DFT results

crystal, functional, remark, Schottky barrier Φp [eV]
Nb/amorphous ZrO2, r2SCAN with HSE06 band edges, a learned potential made the glass; doubtful, 4.02